Simulation summary

Calculations on adsorbed N2 on the hydroxylated (-111) surface of monoclinic HfO2, with 2.3 terminal and 2.3 bridging OH groups per nm² (coverage 0.76 per nm², intact) with r2SCAN+rVV10 yield a shortest N-Hf bond length between adsorbate and surface of 2.56 Å and a maximum adsorption-induced N–N bond length change of -0.001 Å.